Q: What does r2SCAN give for the Ti-Nb-Pd compound Ti3NbPd12 in P4/mmm?
A: The closest Ti–Pd contact distance is 2.73 angstrom, the closest Nb–Pd contact distance is 2.76 angstrom and the dNN(Pd–Pd) is 2.76 angstrom.

Task: estimate the r2SCAN+rVV10 result for CsBiBeS3 (cesium bismuth beryllium sulfide) in P21/m.
Answer: closest Be–S contact distance 2.10 angstrom, closest Bi–S contact distance 2.64 angstrom and closest Cs–S contact distance 3.47 angstrom

Task: estimate the r2SCAN+rVV10 result for C8H16N2O3 in P-1.
Answer: closest H–O contact distance 0.97 angstrom, closest H–N contact distance 1.02 angstrom, closest C–H contact distance 1.09 angstrom, closest C–O contact distance 1.24 angstrom and closest C–N contact distance 1.33 angstrom

Q: What does r2SCAN+rVV10 give for Fr3GeS3 in C2/m?
A: The closest Ge–S contact distance is 2.24 angstrom and the closest Fr–S contact distance is 3.51 angstrom.

Q: What does r2SCAN give for Fe2Ni5Ir2 in C2/m?
A: The closest Fe–Ni contact distance is 2.46 angstrom, the dNN(Ni–Ni) is 2.48 angstrom and the closest Fe–Ir contact distance is 2.52 angstrom.

Task: estimate the r2SCAN result for PdSnAs2 (palladium tin arsenide) in C2/m.
Answer: dNN(As–As) 2.46 angstrom, closest Pd–As contact distance 2.49 angstrom and closest Pd–Sn contact distance 2.77 angstrom

Task: estimate the r2SCAN+rVV10 result for TlPdPuSe3 (thallium palladium plutonium selenide) in Cmcm.
Answer: closest Pd–Se contact distance 2.51 angstrom, closest Pu–Se contact distance 2.79 angstrom and closest Tl–Pd contact distance 3.12 angstrom

Task: estimate the r2SCAN+rVV10 result for La4SiAs2S in P2/m.
Answer: closest La–Si contact distance 3.04 angstrom, closest La–As contact distance 3.05 angstrom and closest La–S contact distance 3.05 angstrom

Q: What does r2SCAN give for U2RhSi3 (uranium rhodium silicide) in P6/mmm?
A: The dNN(Si–Si) is 2.33 angstrom, the closest Rh–Si contact distance is 2.37 angstrom, the closest U–Si contact distance is 3.09 angstrom and the closest U–Rh contact distance is 3.10 angstrom.

Task: estimate the r2SCAN result for BaAg2SnF8 (barium silver tin fluoride) in P2/m.
Answer: closest Sn–F contact distance 1.97 angstrom, closest Ag–F contact distance 2.38 angstrom and closest Ba–F contact distance 2.61 angstrom

Q: What does r2SCAN give for Sr2InTiS5 in Cmc21?
A: The closest Ti–S contact distance is 2.35 angstrom, the closest In–S contact distance is 2.39 angstrom and the closest Sr–S contact distance is 2.95 angstrom.

Task: estimate the r2SCAN+U result for Rb2NiPd3F12 (rubidium nickel palladium fluoride) in C2.
Answer: closest Ni–F contact distance 1.96 angstrom, closest Pd–F contact distance 1.96 angstrom and closest Rb–F contact distance 2.89 angstrom

Q: What does r2SCAN give for the Fe-Co-Ir compound FeCo4Ir15 in P4/mmm?
A: The closest Co–Ir contact distance is 2.67 angstrom and the closest Fe–Ir contact distance is 2.68 angstrom.

Task: estimate the r2SCAN+rVV10 result for Rb3NaTh2Te6 in C2/m.
Answer: closest Th–Te contact distance 2.97 angstrom, closest Na–Te contact distance 3.26 angstrom and closest Rb–Te contact distance 3.58 angstrom

Q: What does r2SCAN give for the Zr-Cu-Au-Al compound ZrCuAuAl in P63mc?
A: The closest Cu–Al contact distance is 2.56 angstrom, the closest Au–Al contact distance is 2.65 angstrom and the closest Zr–Cu contact distance is 2.83 angstrom.

Task: estimate the r2SCAN result for K2ReN3 (potassium rhenium nitride) in Cmcm.
Answer: closest Re–N contact distance 1.75 angstrom and closest K–N contact distance 2.73 angstrom

Q: What does r2SCAN give for V4SnC2Sb in P-6m2?
A: The closest V–C contact distance is 2.06 angstrom, the closest V–Sb contact distance is 2.84 angstrom and the closest V–Sn contact distance is 2.88 angstrom.

Q: What does r2SCAN give for YNiZnSi2 (yttrium nickel zinc silicide) in I-4m2?
A: The dNN(Si–Si) is 2.36 angstrom, the closest Ni–Si contact distance is 2.38 angstrom, the closest Zn–Si contact distance is 2.38 angstrom and the closest Y–Si contact distance is 3.03 angstrom.

Q: What does r2SCAN+rVV10 give for KDy(C2O4)(SO4)·H2O in P21/c?
A: The closest H–O contact distance is 0.98 angstrom, the closest C–O contact distance is 1.25 angstrom, the closest S–O contact distance is 1.47 angstrom, the closest Dy–O contact distance is 2.28 angstrom and the closest K–O contact distance is 2.72 angstrom.

Task: estimate the r2SCAN result for the Y-Mg-Al compound Y2MgAl2 in Cmmm.
Answer: dNN(Al–Al) 2.63 angstrom, closest Mg–Al contact distance 3.03 angstrom and closest Y–Al contact distance 3.09 angstrom

Q: What does r2SCAN give for Hf2ZrO in Pnna?
A: The closest Hf–O contact distance is 2.26 angstrom and the closest Zr–O contact distance is 2.31 angstrom.

Task: estimate the r2SCAN result for the Ca-Au-Al compound CaAu2Al2 in P4/nmm.
Answer: closest Au–Al contact distance 2.51 angstrom and closest Ca–Au contact distance 3.33 angstrom

Task: estimate the r2SCAN result for C14 Laves phase KPb2.
Answer: dNN(Pb–Pb) 3.33 angstrom and closest K–Pb contact distance 3.91 angstrom

Task: estimate the r2SCAN result for the Fe-Ni-Pd compound Fe2Ni3Pd4 in C2/m.
Answer: closest Fe–Ni contact distance 2.47 angstrom, closest Fe–Pd contact distance 2.56 angstrom and closest Ni–Pd contact distance 2.56 angstrom

Task: estimate the r2SCAN result for Sr2Ca4La in P3m1.
Answer: closest Ca–La contact distance 3.88 angstrom, dNN(Ca–Ca) 3.97 angstrom and dNN(Sr–Sr) 4.03 angstrom

Q: What does r2SCAN give for orthorhombic U?
A: The dNN(U–U) is 2.67 angstrom.

Task: estimate the r2SCAN+rVV10 result for Y3Sb2Se in P-3m1.
Answer: closest Y–Se contact distance 2.97 angstrom and closest Y–Sb contact distance 3.03 angstrom

Task: estimate the r2SCAN result for Sc2Ru5GaSi2 (scandium ruthenium gallium silicide) in P4/mbm.
Answer: closest Ru–Si contact distance 2.33 angstrom, closest Ru–Ga contact distance 2.61 angstrom and closest Sc–Si contact distance 2.72 angstrom

Task: estimate the r2SCAN result for V5MoGe2 (vanadium molybdenum germanide) in P-4m2.
Answer: dNN(V–V) 2.37 angstrom, closest V–Mo contact distance 2.40 angstrom and closest V–Ge contact distance 2.64 angstrom

Task: estimate the r2SCAN+U result for Tl2UPuBr8 in P2/m.
Answer: closest Pu–Br contact distance 2.82 angstrom, closest U–Br contact distance 2.87 angstrom and closest Tl–Br contact distance 3.26 angstrom

Q: What does r2SCAN give for PbB4S7 in Pmn21?
A: The closest B–S contact distance is 1.89 angstrom and the closest Pb–S contact distance is 2.89 angstrom.

Task: estimate the r2SCAN result for Ca2AgIrO6 in P1.
Answer: closest Ir–O contact distance 1.89 angstrom, closest Ag–O contact distance 2.13 angstrom and closest Ca–O contact distance 2.24 angstrom